[HSE06] β-silicon nitride, C replacing N complexed with Al replacing Si, in its lowest form at each charge (remark: not checked against measurements): defect relaxation volume for q = 0 = 5.3 Å³, slope of the defect formation energy versus biaxial strain in the (001) plane (tensile positive) for charge state 0 = -301 meV/%, rate of change of the formation energy with uniaxial-stress tensile strain along [100], q = 0, lowest value over orientations = -103 meV/%, strain derivative of the defect formation energy for uniaxial stress along [100] (tensile strain positive), charge state 0, maximum over defect orientations = -63 meV/%
[DD-r²SCAN] sapphire (alumina), interstitial Fe atom, in its lowest form at each charge (remark: the spin is unsure; not checked against measurements): lowest principal elastic dipole moment at charge +2 and EF = Ev (positive sign: defect expands the lattice) = 7.5 eV, intermediate principal component of the defect elastic dipole in charge state +2, Fermi energy at the valence-band maximum, positive for a defect that expands the host = 7.5 eV, largest eigenvalue of the defect force-dipole tensor at charge +2, with the Fermi level at the valence band edge (positive when the defect expands the lattice) = 37.1 eV
[optB86b-vdW on r²SCAN geometries] niobium nitride (No. 187), interstitial Be diffusion (remark: not checked against measurements): Em in the (001) plane = 4.77 eV, upper bound on the migration barrier for three-dimensional diffusion = 5.25 eV, highest saddle-point energy along the Be diffusion path relative to bulk Be = 6.89 eV
[r²SCAN+rVV10] rutile TiO2 with 1 Y for Ti and 1 P for Ti in 16 formula units, lowest arrangement found, stress-free, space group P1 (remark: not checked against measurements; the rutile cell can't hold a distortion that may lower it): greatest distance of any O atom from its ideal site = 0.78 Å